GaAl2Ge [R3m]
functional: TM
remark: doubtful: it includes the strain energy of another functional's geometry
E_form: 0.11 eV per atom

Al₇InN₅P₃ [#6]
functional: MACE-MPA-0 (machine-learned potential)
E_form: -0.77 eV per atom

Sn2S3Te [Pmn21]
functional: DFT-LDA
remark: doubtful: it includes the strain energy of another functional's geometry
E_form: -0.33 eV per atom

InAgCl₄ [#82]
functional: HSE06 hybrid DFT
remark: doubtful: it relaxed to a cell whose proportions differ from the given one's by over 8%
E_form: -1.02 eV per atom

PbAl₂BaO₆ [#148]
functional: r²SCAN+rVV10
E_form: -2.56 eV per atom

SnHfGe₂O₈ [#12]
functional: r2SCAN meta-GGA
E_form: -2.24 eV per atom

Cs3RbAu2Bi2 [Pm]
functional: PBEsol+D3(BJ)
remark: doubtful: it relaxed to a cell whose proportions differ from the given one's by over 8%
E_form: -0.41 eV per atom

GaZn₂NaO₄ [#121]
functional: HSE06 hybrid DFT
E_form: -1.71 eV per atom

In₇NAs₆ [#146]
functional: r2SCAN meta-GGA
E_form: -0.30 eV per atom

Al₃Zn [#187]
functional: SCAN
E_form: 0.03 eV per atom

Ta₃ZrO₆ [#148]
functional: AM05
remark: doubtful: it includes the strain energy of another functional's geometry
E_form: -2.70 eV per atom

Zr4Nb4AlGa3 [Amm2]
functional: DFT (PBEsol)
E_form: -0.43 eV per atom

NaTiFeBiO6 [R3]
functional: DFT-LDA
remark: doubtful: it includes the strain energy of another functional's geometry
E_form: -2.04 eV per atom

CdNaCsO₂ [#12]
functional: r2SCAN meta-GGA
E_form: -1.30 eV per atom

InVTiC [#186]
functional: TM
E_form: -0.61 eV per atom

YSeF [#187]
functional: r2SCAN meta-GGA
E_form: -3.21 eV per atom

BaPt4Mg [F-43m]
functional: HSE06 hybrid DFT
E_form: -0.67 eV per atom

Co₃Fe₂ [#139]
functional: r2SCAN meta-GGA
E_form: -0.19 eV per atom

BeMgCsBr₅ [#1]
functional: DFT-LDA
remark: doubtful: it includes the strain energy of another functional's geometry
E_form: -1.64 eV per atom

BaMg2AgGa [I4mm]
functional: r²SCAN+D3(BJ)-ATM
E_form: -0.27 eV per atom

SnRhMnTi [#216]
functional: RPA@r²SCAN
E_form: -0.53 eV per atom

Mo₃NbHf [#160]
functional: r2SCAN meta-GGA
E_form: -0.10 eV per atom

Ba2ZnF6 [P-3m1]
functional: SevenNet-0+D3(BJ) (machine-learned potential)
E_form: -3.38 eV per atom

CdNaP [#187]
functional: PET-OMat-S (machine-learned potential)
E_form: -0.25 eV per atom

In₆ZrMg [#123]
functional: DFT-LDA
E_form: -0.16 eV per atom

LiLu2O3H [Immm]
functional: mBEEF
remark: doubtful: it includes the strain energy of another functional's geometry
E_form: -2.73 eV per atom

AuIrS2 [R-3m]
functional: DFT-LDA
E_form: -0.41 eV per atom

Hf2CuNi [Amm2]
functional: HSE06 hybrid DFT
remark: doubtful: it includes the strain energy of another functional's geometry
E_form: -0.23 eV per atom

V₂Ti₂CN₃ [#65]
functional: DFT (PBEsol)
E_form: -1.37 eV per atom

Mo₆As₅P [#189]
functional: r2SCAN meta-GGA
E_form: -0.34 eV per atom

Mo₂ZrN₃ [#187]
functional: HSE06 hybrid DFT
E_form: -0.61 eV per atom

Sr₄Ba₃O₇ [#71]
functional: TM
remark: doubtful: it includes the strain energy of another functional's geometry
E_form: -2.72 eV per atom